Calculated properties

wurtzite GaN in P63mc, Pd on Ga's site by DFT-r2SCAN (remark: the spin is unsure) => local moment on the Pd atom (charge +1, in its PAW sphere) 0.87 μB, local moment on the Pd atom (charge 0, in its PAW sphere) 1.34 μB, local moment on the Pd atom (charge -1, in its PAW sphere) 1.04 μB, local moment on the Pd atom (charge -2, in its PAW sphere) 0.59 μB
a-InGaZnO₄ (cooling rate 270 K/ps), O atom (bonded to 3 In and 1 Zn; 2.88 Å from the defect) at an O vacancy (charge +2; the missing O was bonded to 1 In, 1 Ga and 1 Zn; nearest metals In at 2.6 Å, Zn at 2.7 Å, Zn at 2.8 Å, Ga at 2.9 Å and In at 3.1 Å) by HSE06 on r2SCAN geometries (remark: such values missed their lab check; a learned potential made the glass; includes a lasting rearrangement of the glass) => quadrupole coupling C_Q of ¹⁷O 1.95 MHz
AlHMe2 adsorbed on α-cristobalite SiO2(101) with 2.4 OSiMe3 and 2.4 OH per nm², not dissociated, surface concentration 0.61E14 cm-2 by r2SCAN+rVV10 (remark: distant slab atoms move, so it may depend on the cell's size; one of several forms of this termination) => net Bader charge on the adsorbate 0.06 e, vacuum level shift on adsorption 0.27 eV
reaction cyclo[CH(SiCl)CHCHCHCH]* → cyclo[CH(Si)CHCHCHCH]* + Cl* on Si/Ti-terminated C54-TiSi2(131) (axes a < b < c) by rev-vdW-DF2 (remark: not checked against measurements) => reaction energy (each species adsorbed separately) -0.89 eV